We ran GW (G₀W₀@HSE06) on Te₂As₂S (R3̄m, #166) (external pressure of 4 GPa) and found that its calculated min. direct gap is 0.628 eV.

We ran DFT-r2SCAN on LaNiBi (P63/mmc) and found that its mean atomic volume is 25.0 Å^3/atom.

We ran DFT-PBEsol on Sr₆As₃I₂Cl (C2/m, #12) and found that its hole effective mass (harmonic mean over directions) is 0.575 m0, its VRH shear modulus G is 17.70 GPa, its modulus of elasticity (Hill average) is 44.26 GPa, its highest Γ-point phonon frequency of the simulation cell is 169.9 1/cm, its ΔH_mix relative to Sr₂AsCl (R3̄m) and Sr₂AsI (R3̄m) is 13.60 meV per atom and its Poisson's ratio (Voigt–Reuss–Hill average) is 0.250.

We ran MACE-MPA-0 (machine-learned potential) on MoVHf₆Si₄ (C2/m, #12) (remark: doubtful: it relaxed to a cell whose proportions differ from the given one's by over 8%) and found that its ΔH_f is -0.45 eV per atom.

We ran EAM (force field) on Cu₇Pd (Fm3̄m, #225) and found that its compression modulus is 126 GPa.

When InZn₂AgO₄ (I4̄2m, #121) is calculated with DFT-HSE06, the mean atomic volume is 13.9 Å^3/atom.

We ran DFT (LDA) on In₃PtBa (I4mm, #107) and found that its mean density of states in a window of roughly ±0.2 eV centred on E_F is 0.481 states/eV per atom.

When ZrScTe (P4/nmm, #129) is calculated with r²SCAN+SOC, the mean atomic volume is 22.8 Å^3/atom.